{"formula": "TaW2Ru", "sg": "C2/m, #12", "xc": "HSE", "enthalpy of formation [eV atom⁻¹]": -0.03}
{"formula": "Sr2Au3Si", "sg": "Pmm2, #25", "xc": "LAK", "remark": "doubtful: it includes the strain energy of another functional's geometry", "enthalpy of formation [eV atom⁻¹]": -0.70}
{"formula": "AgHg2BSe2S2", "sg": "Pmn21", "xc": "HSE", "enthalpy of formation [eV atom⁻¹]": -0.27}
{"formula": "Mg4SnSb", "sg": "P4/mmm", "xc": "DFT-LDA", "enthalpy of formation [eV atom⁻¹]": -0.23}
{"formula": "Hf2ZrVN4", "sg": "Pmmm, #47", "xc": "MACE-MPA-0 (machine-learned potential)", "enthalpy of formation [eV atom⁻¹]": -1.59}
{"formula": "ZrTiGe", "sg": "P-62m, #189", "xc": "r²SCAN", "enthalpy of formation [eV atom⁻¹]": -0.83}
{"formula": "cupric sulfide", "sg": "F-43m, #216", "xc": "DFT-LDA", "enthalpy of formation [eV atom⁻¹]": -0.35, "expt.": "CuS (P63/mmc): formation enthalpy -53.1 kJ/mol, or -0.275 eV/atom (298 K)"}
{"formula": "In3Ga2Al2Sb7", "sg": "I-4m2, #119", "xc": "r²SCAN", "enthalpy of formation [eV atom⁻¹]": -0.23}
{"formula": "TlIrTe2", "sg": "P-3m1, #164", "xc": "LDA+SOC", "enthalpy of formation [eV atom⁻¹]": -0.16}
{"formula": "AgPd2Sn", "sg": "P4mm", "xc": "WC", "remark": "doubtful: it includes the strain energy of another functional's geometry", "enthalpy of formation [eV atom⁻¹]": -0.22}
{"formula": "Zr3Ti3CuSe2", "sg": "P-62m, #189", "xc": "vdW-DF2", "enthalpy of formation [eV atom⁻¹]": -0.51}
{"formula": "Co2NbSi2", "sg": "I4/mmm, #139", "xc": "AM05", "enthalpy of formation [eV atom⁻¹]": -0.66}
{"formula": "Li2NaTa3O9", "sg": "P-3m1", "xc": "r2SCAN+D3(BJ)-ATM", "enthalpy of formation [eV atom⁻¹]": -2.84}
{"formula": "Sc4Al3N7", "sg": "R-3m, #166", "xc": "r2SCAN+rVV10", "remark": "doubtful: it includes the strain energy of another functional's geometry", "enthalpy of formation [eV atom⁻¹]": -1.85}
{"formula": "Cs2HfBr2I4", "sg": "C2/m", "xc": "PET-OMat-S (machine-learned potential)", "enthalpy of formation [eV atom⁻¹]": -1.55}
{"formula": "YCuGa5", "sg": "P4/mmm", "xc": "HSE", "enthalpy of formation [eV atom⁻¹]": -0.35}
{"formula": "Mn2Pt3", "sg": "I4/mmm, #139", "xc": "GGA-PBEsol", "remark": "not the ground state", "enthalpy of formation [eV atom⁻¹]": -0.22}
{"formula": "Cd2Hg2Se3Te", "sg": "R3m, #160", "xc": "r²SCAN", "enthalpy of formation [eV atom⁻¹]": -0.45}
{"formula": "RuPdSi", "sg": "F-43m, #216", "xc": "HSE", "remark": "doubtful: it includes the strain energy of another functional's geometry", "enthalpy of formation [eV atom⁻¹]": -0.54}
{"formula": "Nb2Ru2CN", "sg": "Pm, #6", "xc": "r2SCAN+SOC", "enthalpy of formation [eV atom⁻¹]": -0.25}
{"formula": "MgPt2Zn", "sg": "P4/mmm, #123", "xc": "GGA-PBEsol", "enthalpy of formation [eV atom⁻¹]": -0.72}
{"formula": "Sc2SbTe", "sg": "P4/mmm, #123", "xc": "rSCAN", "enthalpy of formation [eV atom⁻¹]": -1.23}
{"formula": "CsNa2As", "sg": "Fm-3m", "xc": "PET-OMat-S (machine-learned potential)", "enthalpy of formation [eV atom⁻¹]": -0.26}
{"formula": "FeOsC8O8", "sg": "C2/m, #12", "xc": "r²SCAN", "remark": "doubtful: it includes the strain energy of another functional's geometry", "enthalpy of formation [eV atom⁻¹]": -0.68}
{"formula": "Zr4PdAg3", "sg": "P4/mmm, #123", "xc": "r²SCAN", "enthalpy of formation [eV atom⁻¹]": -0.14}
{"formula": "W2Mo4C5Si", "sg": "P3m1, #156", "xc": "AM05", "remark": "doubtful: it includes the strain energy of another functional's geometry", "enthalpy of formation [eV atom⁻¹]": -0.17}
{"formula": "CaTiCu2", "sg": "P4/mmm, #123", "xc": "DFT-LDA", "enthalpy of formation [eV atom⁻¹]": -0.03}
{"formula": "Ag2ScInBr6", "sg": "R3, #146", "xc": "GGA-PBEsol", "enthalpy of formation [eV atom⁻¹]": -1.03}
{"formula": "MgLu2SiO6", "sg": "R-3, #148", "xc": "WC", "enthalpy of formation [eV atom⁻¹]": -3.34}
{"formula": "W4Rh", "sg": "R-3m, #166", "xc": "r²SCAN", "enthalpy of formation [eV atom⁻¹]": 0.18}
{"formula": "CdGa4Sb4Te", "sg": "R3m, #160", "xc": "r²SCAN", "enthalpy of formation [eV atom⁻¹]": -0.27}
{"formula": "B5N2P2Sb", "sg": "R3m", "xc": "N12", "remark": "doubtful: it relaxed to a cell whose proportions differ from the given one's by over 8%", "enthalpy of formation [eV atom⁻¹]": 0.14}